DFT results

Mn$_{2}$C [I4/mcm, No. 140] was studied in MACE-MPA-0 (machine-learned potential), where its formation energy from the elements equals 0.00 eV/atom. Within LAK, BaLa$_{2}$Nb$_{2}$O$_{9}$ [I4/mmm, No. 139] (remark: doubtful: it includes the strain energy of another functional's geometry) is found to have a formation energy from the elements of -3.44 eV/atom. Al$_{3}$BP$_{3}$Sb [Amm2, No. 38] was studied in MACE-MPA-0 (machine-learned potential), where its formation energy from the elements equals -0.32 eV/atom. Within DFT-PBEsol, Cr$_{5}$Re$_{2}$ [I4/mmm, No. 139] is found to have a formation energy from the elements of 0.04 eV/atom. Within PET-MAD-S 1.6 (machine-learned potential), Re$_{5}$Ag$_{3}$ [Cmm2, No. 35] is found to have a formation energy from the elements of 0.43 eV/atom. HfTa$_{3}$SiC$_{2}$ [Cmcm, No. 63] was studied in DFT (r2SCAN), where its formation energy from the elements equals -0.71 eV/atom. Within r2SCAN+rVV10, orthorhombic WTiMo2Se8 [Imm2] is found to have a formation energy from the elements of -0.78 eV/atom. Al5P4Sb [R3m] was studied in OFR2 (remark: doubtful: it includes the strain energy of another functional's geometry), where its formation energy from the elements equals -0.52 eV/atom. Within DFT-PBEsol, Ga$_{3}$AuO$_{6}$ [P$\bar{1}$, No. 2] is found to have a formation energy from the elements of -1.46 eV/atom. Cu$_{2}$Au$_{2}$In$_{3}$Sn [Pmm2, No. 25] was studied in MS-PBEl (remark: doubtful: it includes the strain energy of another functional's geometry), where its formation energy from the elements equals -0.12 eV/atom. MoCu [Pm$\bar{3}$m, No. 221] was studied in vdW-DF3-opt1, where its formation energy from the elements equals 0.48 eV/atom. Within vdW-DF-cx, TiRhAgAl [I$\bar{4}$m2, No. 119] is found to have a formation energy from the elements of -0.35 eV/atom. Within DFT-PBEsol, U$_{2}$Fe$_{3}$Ge [P6$_{3}$/mmc, No. 194] is found to have a formation energy from the elements of -0.29 eV/atom. Fe$_{5}$InAl$_{4}$ [P4/mmm, No. 123] was studied in SevenNet-l3i5 (machine-learned potential), where its formation energy from the elements equals -0.26 eV/atom. When Sc6WO12 (R-3) is measured, the formation enthalpy is -6577.2 kJ/mol. Sc$_{6}$WO$_{12}$ [R$\bar{3}$, No. 148] was studied in DFT-PBEsol, where its formation energy from the elements equals -3.38 eV/atom. Os$_{2}$As$_{2}$TeSe [P$\bar{1}$, No. 2] was studied in DFT-PBEsol, where its formation energy from the elements equals -0.21 eV/atom.